Computed values

When the (110) surface of VSnS4 in Imma (4.9 Å film) is calculated with HSEsol (remark: doubtful: it includes the strain energy of another functional's geometry), the surface energy γ is 0.31 J/m^2.
We ran HISS on the BiSn3Au6(010) surface in Cmc2_1, No. 36 (10.8 Å film) (remark: doubtful: it includes the strain energy of another functional's geometry) and found that its surface energy γ is 0.50 J/m^2.
We ran GAM on the BiSc5(100) surface in Cmmm, No. 65 (4.5 Å film) (remark: doubtful: it includes the strain energy of another functional's geometry) and found that its surface energy γ is 1.24 J/m^2.
When the (010) surface of ScHfAu4 in C2/m (7.0 Å film) is calculated with PET-OMat-S (machine-learned potential), the surface energy γ is 1.66 J/m^2.
We ran MACE-MPA-0 (machine-learned potential) on the (001) surface of CoGa2Al6 in Immm (12.5 Å film) and found that its surface energy γ is 0.82 J/m^2.
We ran HSE06 on the (110) surface of Ba2Zn in I4/mmm (8.6 Å film) (remark: doubtful: it includes the strain energy of another functional's geometry) and found that its surface energy γ is 0.37 J/m^2.
We ran r²SCAN on the Al3CuNi4(110) surface in P4/mmm, No. 123 (6.1 Å film) and found that its surface energy γ is 1.79 J/m^2.
When the NiHfGe(110) surface in F-43m, No. 216 (8.2 Å film) is calculated with PBEsol, the surface energy γ is 2.42 J/m^2.
We ran r²SCAN on the Sn2SSe2Te(110) surface in Imm2, No. 44 (5.4 Å film) (remark: doubtful: it includes the strain energy of another functional's geometry) and found that its surface energy γ is 0.25 J/m^2.
When the CuMgP(11-20) surface in P6_3mc, No. 186 (3.9 Å film) is calculated with PET-MAD-S 1.6 (machine-learned potential), the surface energy γ is 1.14 J/m^2.
When the AlZnCa4(110) surface in P4/mmm, No. 123 (7.8 Å film) is calculated with LDA (remark: doubtful: it includes the strain energy of another functional's geometry), the surface energy γ is 0.69 J/m^2.
We ran PBEsol on the (001) surface of Zr2O in P42/mnm (9.8 Å film) and found that its surface energy γ is 1.94 J/m^2.